crystal; space group; system; method; remark; result
wurtzite AlN; P6₃mc; substitutional Ge on the Al site, charge 0, spin 1/2, about Cs symmetry, nucleus: Al with 4 N at 1.86 to 1.89 Å, 3.2 Å from the atom with the most spin; DD-PBE0 on HSE06 geometries; this charge is never the stable one; "²⁷Al quadrupolar coupling constant 1.71 MHz; ∫(ρ↑ − ρ↓) dV over the atom's Voronoi cell 0.015 electrons"
sapphire (Al₂O₃); -; substitutional Fe on the Al site, charge +2, spin 3/2, about C3 symmetry, nucleus: Al with 6 O at 1.82 to 2.03 Å, 2.84 Å from the atom with the most spin, mean of 3 alike; HSE; -; "²⁷Al quadrupolar coupling constant -2.98 MHz; η_EFG 0.38; ∫(ρ↑ − ρ↓) dV over the atom's Voronoi cell 0.003 electrons; spin-up minus spin-down s occupation in the atom's PAW sphere 0.001 electrons; spin-up minus spin-down p occupation in the atom's PAW sphere 0.002 electrons"